1. a-SiO2 surface with an areal OH density of 4.1 × 10¹⁴ cm⁻², reaction O-H* + SiH2I2 → O-SiHI2* + H2 (first ligand exchange), 1.45 nm² cell: r2SCAN+rVV10 (remark: this method missed its lab check on barriers; a lower path may exist; one patch of a glass that a learned potential made) Ea (from the adsorbed state) 1.29 eV, energy of the activated complex with the isolated reactants taken as zero 0.59 eV, Ea,rev (from adsorbed products) 1.83 eV, effective barrier with desorption included (largest climb from any state to a later one along the reaction path) 1.29 eV
2. gas-phase dissociative ionization e⁻ + ZnMe2(PH3) → ZnMe(PH3)⁺ + CH3 + 2 e⁻: r2SCAN-D4//ωB97X-D3(BJ) (remark: not checked against measurements) thermodynamic threshold energy at 0 K 8.28 eV